Calculated properties

- low-density amorphous structure of InGaZnO4 at 5.53 grams per cubic centimetre, In atom (neighbours O at 2.03, 2.05, 2.07 and 2.13 Å; nearest metal Zn at 3.11 Å; 2.36 Å from the defect) at an O vacancy (charge +2; the missing O was bonded to 2 In and 1 Ga; nearest metals In at 2.4 Å, In at 2.5 Å, Ga at 2.9 Å, Ga at 3.0 Å and Zn at 3.1 Å): LAK ΔSCF on r2SCAN geometries (remark: not checked against measurements; a learned potential made the glass; without the cell's charged background, about 0.2 eV higher per unit of positive charge) core-level In 3d binding-energy shift (relative to its element's mean in the defect-free film) 0.70 eV